Simulation summary

Crystal; Space group; Functional; Result
AlSe (aluminum monoselenide); C2/m, monoclinic; r2SCAN+rVV10; "Al 3p orbital occupancy per atom 1.8; Se 4p orbital occupancy per atom 4.5; centre of gravity of the occupied Se 4p states with respect to the top of the valence band -3.33 eV"
C10H10Br4Cl2N2O2U; P-1, triclinic; r2SCAN+rVV10; "N 2p orbital occupancy per atom 3.5; centre of gravity of the occupied N 2p states with respect to the top of the valence band -7.01 eV; H 1s orbital occupancy per atom 0.6; centre of gravity of the occupied H 1s states with respect to the top of the valence band -6.33 eV; U 6d orbital occupancy per atom 1.9; centre of gravity of the occupied U 6d states with respect to the top of the valence band -2.57 eV"
SrLa4N5; Immm; r²SCAN; "La 5d orbital occupancy per atom 1.6; band center ε_5d − E_F of occupied La states -1.61 eV; La 4f orbital occupancy per atom 0.2; band center ε_4f − E_F of occupied La states -0.91 eV; N 2p orbital occupancy per atom 4.0; band center ε_2p − E_F of occupied N states -1.06 eV"
TiCuAgTe3; C2/m, monoclinic; r2SCAN+rVV10; "Te 5s orbital occupancy per atom 1.8; centre of gravity of the occupied Te 5s states with respect to the top of the valence band -11.59 eV; Te 5p orbital occupancy per atom 4.5; centre of gravity of the occupied Te 5p states with respect to the top of the valence band -3.11 eV"
NiAgCsF5; Imma, orthorhombic; r2SCAN+U; "Cs 5p orbital occupancy per atom 6.0; centre of gravity of the occupied Cs 5p states with respect to the top of the valence band -5.77 eV; Ag 4d orbital occupancy per atom 9.3; centre of gravity of the occupied Ag 4d states with respect to the top of the valence band -3.08 eV; Ni 3d orbital occupancy per atom 8.1; centre of gravity of the occupied Ni 3d states with respect to the top of the valence band -1.93 eV"
Ga3Ge; P4/mmm; r²SCAN; "Ge 4p orbital occupancy per atom 2.3; band center ε_4p − E_F of occupied Ge states -3.81 eV"
CdRhF6; R-3; r²SCAN; "Cd 4d orbital occupancy per atom 9.9; centre of gravity of the occupied Cd 4d states with respect to the top of the valence band -6.31 eV; Rh 4d orbital occupancy per atom 6.6; centre of gravity of the occupied Rh 4d states with respect to the top of the valence band -3.26 eV; F 2p orbital occupancy per atom 5.6; centre of gravity of the occupied F 2p states with respect to the top of the valence band -3.74 eV"
C12H8Cl2CuN4; P21/c, monoclinic; r2SCAN+rVV10; "H 1s orbital occupancy per atom 0.7; centre of gravity of the occupied H 1s states with respect to the top of the valence band -6.49 eV; Cl 3p orbital occupancy per atom 5.6; centre of gravity of the occupied Cl 3p states with respect to the top of the valence band -1.78 eV"
Cu2O2F; I4/mmm, tetragonal; r²SCAN; "Cu 3d orbital occupancy per atom 9.0; band center ε_3d − E_F of occupied Cu states -2.99 eV; O 2p orbital occupancy per atom 5.1; band center ε_2p − E_F of occupied O states -3.87 eV; F 2p orbital occupancy per atom 5.7; band center ε_2p − E_F of occupied F states -3.71 eV"
SnSc2MgO6; R3, rhombohedral; r²SCAN; "Sc 3d orbital occupancy per atom 1.2; centre of gravity of the occupied Sc 3d states with respect to the top of the valence band -2.09 eV; Sn 5s orbital occupancy per atom 0.6; centre of gravity of the occupied Sn 5s states with respect to the top of the valence band -5.78 eV; Sn 5p orbital occupancy per atom 0.9; centre of gravity of the occupied Sn 5p states with respect to the top of the valence band -3.25 eV"
ScNb; P21/m; r²SCAN; "Sc 3d orbital occupancy per atom 1.8; band center ε_3d − E_F of occupied Sc states -1.40 eV; Nb 4d orbital occupancy per atom 4.4; band center ε_4d − E_F of occupied Nb states -1.62 eV"
PaFeCsN3; P21/m, monoclinic; r²SCAN; "Pa 5f orbital occupancy per atom 1.6; centre of gravity of the occupied Pa 5f states with respect to the top of the valence band -1.88 eV; N 2p orbital occupancy per atom 4.0; centre of gravity of the occupied N 2p states with respect to the top of the valence band -3.00 eV"
Pd6Y2B; Fm-3m, cubic; r²SCAN; "Y 4d orbital occupancy per atom 1.9; band center ε_4d − E_F of occupied Y states -3.68 eV; Pd 4d orbital occupancy per atom 9.3; band center ε_4d − E_F of occupied Pd states -3.82 eV; B 2p orbital occupancy per atom 2.5; band center ε_2p − E_F of occupied B states -4.74 eV"
MgAl2SnO6; R3; r²SCAN; "Al 3p orbital occupancy per atom 0.7; centre of gravity of the occupied Al 3p states with respect to the top of the valence band -3.54 eV; Sn 5s orbital occupancy per atom 0.6; centre of gravity of the occupied Sn 5s states with respect to the top of the valence band -6.12 eV; Sn 5p orbital occupancy per atom 0.9; centre of gravity of the occupied Sn 5p states with respect to the top of the valence band -3.61 eV"
CuPdSrAs2; P4/nmm, tetragonal; r²SCAN; "As 4p orbital occupancy per atom 4.0; band center ε_4p − E_F of occupied As states -3.51 eV"
LaAgSn2; Cmcm; r²SCAN; "La 5d orbital occupancy per atom 2.1; band center ε_5d − E_F of occupied La states -2.16 eV; La 4f orbital occupancy per atom 0.1; band center ε_4f − E_F of occupied La states -1.49 eV; Ag 4d orbital occupancy per atom 9.7; band center ε_4d − E_F of occupied Ag states -5.66 eV"
Cr2InKO8; R-3, rhombohedral; r²SCAN; "Cr 3d orbital occupancy per atom 3.9; centre of gravity of the occupied Cr 3d states with respect to the top of the valence band -3.36 eV; O 2p orbital occupancy per atom 4.7; centre of gravity of the occupied O 2p states with respect to the top of the valence band -1.80 eV"
Sn3Ni2Sc; I4/mmm, tetragonal; r²SCAN; "Sc 3d orbital occupancy per atom 1.8; band center ε_3d − E_F of occupied Sc states -1.73 eV; Ni 3d orbital occupancy per atom 9.0; band center ε_3d − E_F of occupied Ni states -2.01 eV; Sn 5s orbital occupancy per atom 1.4; band center ε_5s − E_F of occupied Sn states -7.86 eV"
GdBiV2O8; I-4m2; r²SCAN; "Bi 6p orbital occupancy per atom 1.1; centre of gravity of the occupied Bi 6p states with respect to the top of the valence band -4.04 eV; V 3d orbital occupancy per atom 2.9; centre of gravity of the occupied V 3d states with respect to the top of the valence band -3.28 eV; O 2p orbital occupancy per atom 4.8; centre of gravity of the occupied O 2p states with respect to the top of the valence band -2.28 eV"
Sn5AsSe4; I4/m, tetragonal; r2SCAN+rVV10; "Sn 5s orbital occupancy per atom 1.8; band center ε_5s − E_F of occupied Sn states -6.15 eV; Sn 5p orbital occupancy per atom 1.8; As 4s orbital occupancy per atom 1.7; band center ε_4s − E_F of occupied As states -10.79 eV; As 4p orbital occupancy per atom 3.7"
In2Co3Ta; P4/mmm, tetragonal; r²SCAN; "In 5p orbital occupancy per atom 2.4; band center ε_5p − E_F of occupied In states -3.98 eV"
GaZn8Mg3; R3m, rhombohedral; r²SCAN; "Zn 3d orbital occupancy per atom 10; band center ε_3d − E_F of occupied Zn states -8.08 eV; Ga 4s orbital occupancy per atom 1.8; band center ε_4s − E_F of occupied Ga states -6.11 eV; Ga 4p orbital occupancy per atom 3.3; band center ε_4p − E_F of occupied Ga states -3.68 eV"
Ag2CsAsO4; I-42m, tetragonal; r²SCAN; "Cs 5p orbital occupancy per atom 5.9; centre of gravity of the occupied Cs 5p states with respect to the top of the valence band -6.99 eV; Ag 4d orbital occupancy per atom 9.9; centre of gravity of the occupied Ag 4d states with respect to the top of the valence band -1.94 eV; As 4s orbital occupancy per atom 0.5; centre of gravity of the occupied As 4s states with respect to the top of the valence band -8.99 eV"
BiSnInSr; Pmmm, orthorhombic; r2SCAN+rVV10; "In 5s orbital occupancy per atom 1.6; band center ε_5s − E_F of occupied In states -4.71 eV; In 5p orbital occupancy per atom 1.9; Sn 5s orbital occupancy per atom 1.7; band center ε_5s − E_F of occupied Sn states -6.82 eV; Sn 5p orbital occupancy per atom 2.7"